First-principles data

- trigonal Ga1 In2 Sb3 in No. 156, Vac<sub>Ga</sub>[0] defect, supercell size: 24 atoms: PBEsol (remark: doubtful) density of states N(E) averaged over approximately E<sub>F</sub> ± 0.4 eV 0.307 states/eV per atom
- IrPtSi2 in Pmn21, (100) surface, 7.1 Å film: PBE density of states N(E) averaged over approximately E<sub>F</sub> ± 0.4 eV 0.441 states/eV per atom
- tetragonal Au1 Pd1 in No. 129, Cu<sub>Pd</sub> defect, 1 in every 16 substituted: LAK (remark: doubtful) density of states N(E) averaged over approximately E<sub>F</sub> ± 0.4 eV 0.616 states/eV per atom
- TaWSi2C4 in P3m1, neutral Ta vacancy, 32-atom cell: PBE density of states N(E) averaged over approximately E<sub>F</sub> ± 0.4 eV 0.305 states/eV per atom
- A15 Ti<sub>3</sub>Au: optB86b-vdW density of states N(E) averaged over approximately E<sub>F</sub> ± 0.4 eV 1.145 states/eV per atom
- orthorhombic Hf1 O4 W1 in No. 47, Nb<sub>Hf</sub> defect (site 2 of 2), 1 in every 6 substituted: rSCAN (remark: doubtful: the cells may differ in a second way, such as a distortion that only some of them made, so their differences needn't come from the stated change) density of states N(E) averaged over approximately E<sub>F</sub> ± 0.4 eV 0.459 states/eV per atom
- hexagonal close-packed titanium, Sc<sub>Ti</sub> defect, 1 in every 36 substituted: optB88-vdW density of states N(E) averaged over approximately E<sub>F</sub> ± 0.4 eV 1.274 states/eV per atom
- rhombohedral Al1 Cu1 in No. 166, C<sub>i</sub>[0] defect, supercell size: 32 atoms: PBE density of states N(E) averaged over approximately E<sub>F</sub> ± 0.4 eV 0.320 states/eV per atom
- trigonal Fe9 Mn1 N3 Ti2 in No. 164: rSCAN (remark: doubtful) density of states N(E) averaged over approximately E<sub>F</sub> ± 0.4 eV 0.794 states/eV per atom, spin polarization near the Fermi level -54.51 %, highest spin magnetic moment among all atomic sites 3.672 μB
- CuPt-ordered Ga2AsSb in R3m: PBE density of states N(E) averaged over approximately E<sub>F</sub> ± 0.4 eV 0.048 states/eV per atom
- trigonal Hf3 Se7 Ta1 Te1 in No. 156, Vac<sub>Se</sub>[0] defect (site 7 of 7), supercell size: 36 atoms: r²SCAN density of states N(E) averaged over approximately E<sub>F</sub> ± 0.4 eV 0.378 states/eV per atom
- fluorite-type CoSi2 in Fm-3m, neutral Si-on-Co antisite, 24-atom cell: LDA density of states N(E) averaged over approximately E<sub>F</sub> ± 0.4 eV 0.246 states/eV per atom